DFT results

DFT-r2SCAN run on beta-Si₃N₄, Tc-for-Si substitution, lowest-energy configuration for each charge state (remark: not checked against measurements) finished: ΔV_rel (q = +1, EF = EV) = 7.0 Å3, relaxation volume ΔV_rel of the +1 charge state, Fermi energy at the conduction band edge = 9.3 Å3